DFT results

Crystal & Functional & Length of the reacting W–C bond in the first reactant [Å] & First-reactant Mayer bond order for the W–C bond that undergoes reaction & W partial charge in the first reactant (Hirshfeld scheme) [e] & Length of the reacting H–Cl bond in the second reactant [Å] & H-Cl Mayer BO (reacting bond, reactant 2) \\
\hline
reaction of W(CH3)6 with HCl to form W(CH3)5Cl and CH4 in the gas phase & ωB97X-D3(BJ) & 2.13 & 1.09 & 0.64 & 1.28 & 0.99 \\